Calculated properties

r2SCAN gives Ta at the coherent Σ3 (112)[1-10] twin STGB of Mo (bcc) (substituting for Mo, 1.37 solute atoms per nm²) (remark: the solute's site lies off the boundary plane) a shortest Ta-Mo distance of 2.76 Å, a Bader charge of the Ta solute of 0.61 e and an expansion normal to the boundary, relative to the clean one of 0.02 Å.